Within SevenNet-l3i5 (machine-learned potential), WMoPt4 (space group No. 123) is found to have a lowest ω_opt(Γ) (< 0 if imaginary) of 42.07 cm-1. Within r²SCAN, Mg2SrS3 (space group P-3m1) is found to have a bulk modulus B of 69 GPa. CsNa2SbS4 (space group I-42m) was studied in GGA-PBEsol, where its θD from elastic constants equals 186.6 K. Within rev-vdW-DF2, Ta3Ru (space group No. 223) is found to have a density of states N(E) averaged over approximately EF ± 0.2 eV of 0.613 states/eV per atom and a total energy with respect to the P4/mmm structure of 19.10 meV per atom.